KMg2Cd2As3 (R-3m), neutral Ar_i center, periodic cell with 32 atoms by HSE => theoretical largest eigenvalue gap in the neighborhood of the Fermi level 0.879 eV, theoretical electronic gap between occupied and empty levels 0.879 eV
Cd2Zn2SSe3 (Amm2) by HSE => theoretical largest eigenvalue gap in the neighborhood of the Fermi level 1.829 eV, theoretical electronic gap between occupied and empty levels 1.829 eV
In8Te2Se3S3 (Pm) by DSH => theoretical largest eigenvalue gap in the neighborhood of the Fermi level 1.596 eV, theoretical electronic gap between occupied and empty levels 1.596 eV
AgAlO2 (P6_3/mmc), Cu_Ag center, 1 out of 8 by HSE => theoretical largest eigenvalue gap in the neighborhood of the Fermi level 2.741 eV, theoretical electronic gap between occupied and empty levels 2.741 eV; vs measured: undoped AgAlO2 (orthorhombic β, Pna21): band gap 2.95 eV
Cu2Al2S3Te (C2), Se_S center (site 1 of 2), 1 out of 12 by CAM-B3LYP => theoretical largest eigenvalue gap in the neighborhood of the Fermi level 5.339 eV, theoretical electronic gap between occupied and empty levels 5.339 eV
GeS2O8 (C2/m), N_O center (site 2 of 3), 1 out of 24 by r2SCANh => theoretical largest eigenvalue gap in the neighborhood of the Fermi level 2.650 eV, theoretical electronic gap between occupied and empty levels 2.650 eV, total spin moment per cell 1 μB, maximum site-projected spin moment 0.531 μB
GaAl3P2As2 (Amm2), neutral P_Ga center, periodic cell with 32 atoms by HSE => theoretical largest eigenvalue gap in the neighborhood of the Fermi level 0.629 eV, theoretical electronic gap between occupied and empty levels 0.000 eV
BaMg2As2O8 (R-3), neutral Vac_Ba center, periodic cell with 52 atoms by r²SCAN => theoretical largest eigenvalue gap in the neighborhood of the Fermi level 4.430 eV, theoretical electronic gap between occupied and empty levels 0.000 eV